Calculated properties

Task: estimate the r2SCAN meta-GGA result for Al9 Ca2 Ir3 in Cmcm.
Answer: states at Fermi level with spin-orbit coupling 0.34 per eV per atom and cohesive energy with spin-orbit coupling 4.77 eV/atom

Task: estimate the r2SCAN+rVV10 result for Se6 Ta1 V2 in C2/m.
Answer: states at Fermi level with spin-orbit coupling 0.21 per eV per atom

Q: What does r2SCAN meta-GGA give for Sr2Au3Zn6 in P-62m?
A: The states at Fermi level with spin-orbit coupling is 0.39 per eV per atom.

Task: estimate the r2SCAN meta-GGA result for Au4 Ca1 Cu1 Zn2 in R-3m.
Answer: states at Fermi level with spin-orbit coupling 0.33 per eV per atom

Task: estimate the r2SCAN meta-GGA result for LuFe6Sn6 in P6/mmm.
Answer: states at Fermi level with spin-orbit coupling 0.42 per eV per atom

Q: What does r2SCAN+rVV10 give for As3 Au1 Te4 in I4/mmm?
A: The states at Fermi level with spin-orbit coupling is 0.44 per eV per atom.

Task: estimate the r2SCAN meta-GGA result for Al1 Bi2 Pd8 in C2/m.
Answer: states at Fermi level with spin-orbit coupling 0.36 per eV per atom

Task: estimate the r2SCAN meta-GGA result for Ga1 Hf1 Ni2 in P63/mmc.
Answer: states at Fermi level with spin-orbit coupling 0.57 per eV per atom

Task: estimate the r2SCAN meta-GGA result for Hf1 Rh5 Y4 in P4/mmm.
Answer: states at Fermi level with spin-orbit coupling 0.50 per eV per atom and cohesive energy with spin-orbit coupling 5.74 eV/atom

Task: estimate the r2SCAN+rVV10 result for Ba4 Bi8 Zn1 in Pmm2.
Answer: states at Fermi level with spin-orbit coupling 0.40 per eV per atom

Q: What does r2SCAN meta-GGA give for Zr4Ir in I4/m?
A: The states at Fermi level with spin-orbit coupling is 1.04 per eV per atom and the cohesive energy with spin-orbit coupling is 6.14 eV/atom.

Task: estimate the r2SCAN meta-GGA result for ordered Hf0.5Zr0.5Si in Pmn21.
Answer: states at Fermi level with spin-orbit coupling 0.20 per eV per atom and cohesive energy with spin-orbit coupling 6.15 eV/atom

Task: estimate the r2SCAN meta-GGA result for Ge2 Sc4 Sn1 in I-42d.
Answer: states at Fermi level with spin-orbit coupling 0.16 per eV per atom

Task: estimate the r2SCAN meta-GGA result for Co1 Cr4 Te8 in P-3m1.
Answer: states at Fermi level with spin-orbit coupling 0.31 per eV per atom

Task: estimate the r2SCAN meta-GGA result for Al2 Au3 Zn2 in C2/m.
Answer: states at Fermi level with spin-orbit coupling 0.30 per eV per atom

Task: estimate the r2SCAN meta-GGA result for Au1 Ir1 Sr5 in C2/c.
Answer: states at Fermi level with spin-orbit coupling 0.54 per eV per atom

Task: estimate the r2SCAN meta-GGA result for Hf3 N1 Si1 in Cmcm.
Answer: states at Fermi level with spin-orbit coupling 0.39 per eV per atom and cohesive energy with spin-orbit coupling 6.75 eV/atom

Task: estimate the r2SCAN meta-GGA result for Bi2 Pd1 Pt2 in R-3m.
Answer: states at Fermi level with spin-orbit coupling 0.43 per eV per atom

Q: What does r2SCAN meta-GGA give for Al3 Ni2 U1 in P6/mmm?
A: The states at Fermi level with spin-orbit coupling is 0.50 per eV per atom.

Q: What does r2SCAN meta-GGA give for Mo2 Rh1 Ta3 in P4/mmm?
A: The states at Fermi level with spin-orbit coupling is 0.61 per eV per atom.

Q: What does r2SCAN meta-GGA give for Na1 Ni1 P2 Re1 in I-4m2?
A: The states at Fermi level with spin-orbit coupling is 0.28 per eV per atom.

Q: What does r2SCAN meta-GGA give for Au5 Ge1 La6 in Immm?
A: The states at Fermi level with spin-orbit coupling is 0.73 per eV per atom.

Q: What does r2SCAN meta-GGA give for C1 Hf1 N1 Ta1 in R3m?
A: The states at Fermi level with spin-orbit coupling is 0.29 per eV per atom and the cohesive energy with spin-orbit coupling is 7.72 eV/atom.

Q: What does r2SCAN meta-GGA give for Sr2BiPdO6 in P21/c?
A: The states at Fermi level with spin-orbit coupling is 0.18 per eV per atom.

Task: estimate the r2SCAN meta-GGA result for Fe1 Ir2 Zr3 in Cmmm.
Answer: states at Fermi level with spin-orbit coupling 0.64 per eV per atom and cohesive energy with spin-orbit coupling 6.34 eV/atom

Q: What does r2SCAN meta-GGA give for Ca5 Sn3 in P63/mcm?
A: The states at Fermi level with spin-orbit coupling is 0.77 per eV per atom.

Q: What does r2SCAN meta-GGA give for TiTa14Ru in Cmmm?
A: The states at Fermi level with spin-orbit coupling is 1.12 per eV per atom and the cohesive energy with spin-orbit coupling is 7.31 eV/atom.

Task: estimate the r2SCAN meta-GGA result for Au14 Cu1 Pt1 in Amm2.
Answer: states at Fermi level with spin-orbit coupling 0.38 per eV per atom

Q: What does r2SCAN meta-GGA give for MgRuSn2 in Cmcm?
A: The states at Fermi level with spin-orbit coupling is 0.24 per eV per atom.

Task: estimate the r2SCAN meta-GGA result for Nb2 Pd9 Te1 in P4/mmm.
Answer: states at Fermi level with spin-orbit coupling 0.33 per eV per atom

Q: What does r2SCAN+rVV10 give for HfNbTe4 in P2/m?
A: The states at Fermi level with spin-orbit coupling is 0.37 per eV per atom.

Q: What does r2SCAN meta-GGA give for Fe1 Pd12 Pt3 in P4/mmm?
A: The states at Fermi level with spin-orbit coupling is 1.20 per eV per atom.